Computed values

According to GGA-PBE, W₂VCrN₄ (Pmm2, No. 25) (ε_[100] = -1%, uniaxial) has a cell volume per atom of 9.4 A^3/atom.
At the GGA-PBEsol level, HfTiVN₃ (P3m1, No. 156) shows a formation energy of -1.67 eV/atom.